Computed values

Formula  Space group  Case  Theory  N(E) within ~0.4 eV of E$_{F}$ [states/eV per atom]
PdRuYLa  F$\bar{4}$3m  Ag substitutional on Ru ($\mathrm{Ag_{Ru}}$), 1-in-8 replacement  r²SCAN  0.497